Calculated properties

4H-silicon carbide [#186], pair made of the carbon self-interstitial and a carbon-on-silicon antisite defect (C_i–C_Si), 4H polytype, charge state +2, point group Cs by RPBE at r2SCAN's lattice -> d_min(C–C) at the defect 1.409 Å
monoclinic HfO2 [P21/c], C on O's site next to C on O's site, charge +1, at a 3-fold site of O, C1 symmetry by PBEsol at r2SCAN's lattice -> d(C–C) at the defect 1.307 Å